A C atom (bonded to 2 H, C and S) of intact adsorbed EtSH on O-covered Mo(110) (0.50 ML, threefold sites, 2×1) (coverage 0.89 per nm²) was studied in r2SCAN on r2SCAN+rVV10 geometries (remark: at best metastable, as a reacted form is lower), where its net Bader charge of the carbon atom in the ground state equals -0.10 e, its q_Bader(C) with the core hole (hole charge included) equals -1.08 e and its gain in QTAIM electron population of the adsorbate due to the core hole (exaggerates the charge transfer) equals 0.64.
An O atom (bonded to 1 In, 1 Ga and 2 Zn; 3.38 Å from the defect) at interstitial H (charge -1; as H on metal; nearest metals Zn at 1.6 Å, In at 2.0 Å, Zn at 3.2 Å, Zn at 3.3 Å and In at 3.7 Å) in low-density a-InGaZnO4 (ρ = 5.53 g/cm³) was studied in r²SCAN (remark: not checked against measurements; a learned potential made the glass; usually not the lowest form at this charge; without the cell's charged background, about 0.2 eV higher per unit of positive charge; with the core hole its sign may differ), where its initial-state O 1s core-level shift (CLS) from the mean O binding energy in the defect-free film equals 0.03 eV and its initial-state oxygen 1s core-electron binding energy minus that of the same atom without the defect equals 0.03 eV.
Al(CH3)3 adsorbed on Al-terminated θ-CuAl2(001) precovered with 8.2 Cl per nm² (1.46 nm² cell) was studied in rev-vdW-DF2 (remark: this method missed its lab check on clean surfaces; the surface itself rearranges; it binds differently on the clean surface), where its E_ads − E_ads(clean surface), positive if weaker equals 0.32 eV.
Within LDA on r2SCAN+rVV10 geometries, a free-standing HfO2 slab (parent phase: monoclinic P21/c, orientation: (001), cation layers: 6) (with 4 H2O taken up on each face per 26 Å² cell) (remark: the same calculation in r2SCAN+rVV10 missed its lab check) is found to have a surface formation energy (mean of both faces, relative to the crystal and free H2O at 0 K) of -1.8 J m-2 and an E_ads per H2O on the clean slab (negative if exothermic) of -1.545 eV.
the O-transfer step from adsorbed CH2CH(CH2)O to the Ir(211) surface, CH2CH(CH2)O* → CH2CHCH2* + O* was studied in optB88-vdW//rev-vdW-DF2 (remark: the same calculation in rev-vdW-DF2 missed its lab check), where its intrinsic activation energy of the surface step, from the adsorbed reactant equals 0.69 eV.
An O atom (bonded to 1 Si at 1.62 Å and 2 In at 2.25 to 2.32 Å; 4.1 Å from the defect's centre; 0.5 Å into the amorphous InGaZnO4 from the interface) at an O vacancy with added H (charge +1; 2.8 Å into the amorphous SiO2 from the interface) in a stack of a-SiO2/a-InGaZnO4 stack (model 2) was studied in PBEsol ΔSCF on HSE06 geometries (remark: atoms' shifts narrowly missed their lab check; one small model of the interface; atoms move off their sites), where its O 1s chemical shift relative to the same atom in the absence of the defect equals 0.18 eV, its contribution of initial-state effects to the oxygen 1s XPS shift compared with the same atom without the defect equals 0.31 eV and its final-state component of the O 1s CLS vs. the same atom in the defect-free cell equals -0.13 eV.
Within r2SCAN+rVV10//rev-vdW-DF2, SiCl/NiSi(111), Ni/Si-terminated surface (1.16 nm² cell) (remark: not checked against measurements) is found to have a coverage-dependent average formation energy per adsorbate, θ = 0.9 nm⁻², relative to SiH4, HCl and H2 in the gas phase of -2.06 eV, a coverage-dependent average formation energy per adsorbate, θ = 3.5 nm⁻², relative to SiH4, HCl and H2 in the gas phase of -1.78 eV, a coverage-dependent average formation energy per adsorbate, θ = 6.9 nm⁻², relative to SiH4, HCl and H2 in the gas phase of -1.37 eV, a coverage-dependent average formation energy per adsorbate, θ = 8.6 nm⁻², relative to SiH4, HCl and H2 in the gas phase of -1.27 eV and a coverage-dependent average formation energy per adsorbate, θ = 9.5 nm⁻², relative to SiH4, HCl and H2 in the gas phase of -1.15 eV.
The 1/2⟨110⟩ edge dislocation in Ni in Fm-3m (Burgers vector 1/2⟨110⟩, line along ⟨112⟩, glide plane (111), dipole array with cores 22 Å apart) was studied in RPBE (remark: not checked against measurements), where its total dislocation energy per unit length, core plus elastic equals 0.801 eV/Å, its Kb²/4π equals 0.392 eV/Å and its ΔV/L of the dislocation equals 2.7 Å³/Å.